Calculated properties

Calculations on a (001) thin film of In2HfO5 (about 11 Å thick (on the ordered crystal's own axes)) with HSE06 yield an E_vac − E_VBM of 7.1 eV. Calculations on Cd4STe3 (Amm2) with HSE06 yield a computed max. energy gap near EF of 1.070 eV and a computed occupied-unoccupied gap of 1.070 eV.